ωB97X-D3(BJ) predicts that gaseous TeO2Br (name: bromodioxotellurium) has a r(Te-O) (center to ligand) of 1.792 Å, a distance between the tellurium and bromine atoms of 2.466 Å, a smallest angle subtended at tellurium by its bromine and oxygen neighbours of 104 °, a largest ∠Br–Te–O of 105 ° and an O–Te–O angle of 115 °.